[r²SCAN+rVV10 on rev-vdW-DF2 geometries] hexagonal La₂O₃, clean (0001) surface, ordered monolayer of the alcohol C4H10O (R-OH → RO* + H*, R = butyl, H* on a surface anion) (remark: not checked against measurements; a small difference, which magnifies errors; at one density or more, includes a rearrangement of the surface): reaction energy ΔEr per molecule inserted into the monolayer (from 2.99 to 3.74 molecules/nm², negative if downhill) = -1.8 eV, reaction energy ΔEr per molecule inserted into the monolayer (from 3.74 to 4.99 molecules/nm², negative if downhill) = -1.6 eV
[DLPNO-CCSD(T)/CBS//B3LYP-D4 plus ωB97M-V/SMD solvation] Si–H bond cleavage by water, assisted by aqueous NH₃, in Si(SiH₃)F₂-H (a cluster model of Si), 3 extra explicit H2O, [etchant] = 1 M, associative pathway (remark: this method missed its lab check): G(reactant complex) − G(separated reactants) at 25 °C = 29.6 kJ mol⁻¹, Gibbs activation energy ΔG‡ of TS1 measured from the separate reactants (2 H transfers with formation of the Si-O bond, 25 °C) = 39.3 kJ mol⁻¹, ΔG of the adduct intermediate with respect to the separate reactants at 25 °C = -9.1 kJ mol⁻¹, Gibbs free energy of TS2 (Si–H bond cleavage with H transfer) relative to the separated reactants at 25 °C = 52.3 kJ mol⁻¹, relative free energy of the product complex (PC) at 25 °C, with the sum of the isolated reactants set to zero = -93.2 kJ mol⁻¹
[RPBE//rev-vdW-DF2] HCOOH* → CHOH* + O* on Ru(0001) with 1.3 1,5-cyclooctadiene molecules per nm² preadsorbed, 1.59 nm² cell, cod: 1,5-cyclooctadiene (remark: an adsorbed state may be short-lived): reverse activation barrier from the separately adsorbed products = 0.91 eV
[ωB97M-V//ωB97X-D3(BJ)] gas-phase dissociative electron attachment e⁻ + Pt(MeCp)Me2(NH2) → Pt(MeCp)Me(NH2)⁻ + CH3 (remark: not checked against measurements): thermodynamic threshold (T = 0 K) = 0.46 eV
[ωB97X-D3(BJ)] transition state of the gas-phase ligand exchange Ir(acac)(cod) + TiCl4 → Ir(cod)Cl + Ti(acac)Cl3, singlet path, step 1 of 2; acac: acetylacetonate, cod: 1,5-cyclooctadiene: modulus of the imaginary frequency ω‡ = 19 cm-1, Hirshfeld partial charge summed over the first reactant's atoms = 0.20 e
[r²SCAN] MgZnO2 (Pmc21) with In on 6.25% of the Mg sites (1.3×10²¹ cm⁻³), ordered alloy, periodic array of neutral dopants, at the undoped r2SCAN lattice, no spin-orbit coupling (remark: the same calculation in HSE06 missed its lab check): calculated Δ(EC − EV) on doping for the host-like band edges = -0.258 eV
[HSE06] zircon-type hafnium silicate, defect pair of a silicon antisite on the hafnium site and a hafnium vacancy defect (SiHf–VHf), charge 0, spin 1, about C1 symmetry, nucleus: Si with 4 O at 1.60 to 1.70 Å, 4.42 Å from the atom with the most spin (remark: the isotropic part lacks core polarization): isotropic part of the ²⁹Si hyperfine tensor = 16.2 MHz, ²⁹Si anisotropic hyperfine parameter b (with A∥ = a + 2b) = -0.55 MHz
[optB86b-vdW] bilayer of GaSe-type Ga2SeTe (Te-Ga-Ga-Se from the bottom) on SnSe2 in AbC BccB stacking, anion positions in capital letters, lowest plane first, strained to remove the lattice mismatch (remark: not checked against measurements; rough, as the gap is nearly or fully closed; sensitive to the choice of valence shells): energy relative to AbC AbbA stacking = 7.92 meV per unit cell, vertical distance between the nearest atomic planes of adjacent layers = 3.210 angstrom
[r²SCAN + Landauer transport] bcc-Mo Σ11[11̄0](332) STGB with Sc impurities, substitutional at Mo site, 4.3 solute atoms/nm² (remark: this method missed its lab check on pure metals' clean boundaries; may not be converged): ΔγGB (specific resistance change from the clean GB) = 0.005 fΩ m², area-normalized resistance = 0.919 fΩ m², R̄ = 52.5 %, Landauer conductance per unit cross-sectional area = 0.5717 ×10¹⁵ S/m²
[r²SCAN ΔSCF on r²SCAN+rVV10 geometries] pristine Pt(111), C atom (in CH3; bonded to 3 H, and to Pt of the surface) of reacted SiMe3(NHSiMe3) (split into C5H16NSi2 (on Pt) and CH3 (on Pt)), areal coverage of 0.94 per square nanometer (remark: its lab check passed, but had no case like this; other products may be lower): C 1s core-level binding energy relative to EF (calibrated against one experimental peak) = 283.23 eV
[r²SCAN] tantalum carbide (TaC) (Fm3̄m, No. 225), freestanding nanowire (growth direction [111], diameter 0.43 nm), 10-atom Ta₅C₅ repeat unit, axial transport at 300 K (remark: not checked against measurements; partly reconstructed from the ideal cut; magnetic here, unlike the bulk, perhaps spuriously; another spin state competes; a lower magnetic state may have been missed): ballistic electrical conductance for a chemical potential shift of -0.2 eV = 0.995 G₀, ballistic electrical conductance for a chemical potential shift of -0.1 eV = 0.993 G₀, ballistic electrical conductance for a chemical potential shift of +0.1 eV = 0.997 G₀, ballistic electrical conductance for a chemical potential shift of +0.2 eV = 0.977 G₀
[r²SCAN] HfZrO4 (Pc), interstitial O, net spin 0 μB at charge +2 and 1 μB at charge +1, in a metastable form at charge +1 (remark: one charge is never the lowest (negative U); such values missed their lab check): effective mode energy in charge state +2, one-dimensional +2/+1 configuration coordinate = 63 meV, E_rel (q = +1, from the q = +2 geometry) = 3.42 eV, Huang–Rhys factor S for relaxation in charge state +1 from the geometry of charge state +2 = 110, effective mode energy in charge state +1, one-dimensional +2/+1 configuration coordinate = 31 meV